Q: What does vdW-DF give for Ba2Sr3Ta2Nb2O15 (P3m1) (remark: doubtful: it includes the strain energy of another functional's geometry)?
A: The Ba5Ta2Nb2O15–Sr5Ta2Nb2O15 mixing energy (P-3m1 endmembers as reference) is 5.102 meV atom⁻¹.